Calculated properties

compound & system & functional & ionization potential [eV] \\
\hline
LaOBr & (101) film, about 14 Å thick, with Y for the outermost La & GGA-PBEsol & 4.88 \\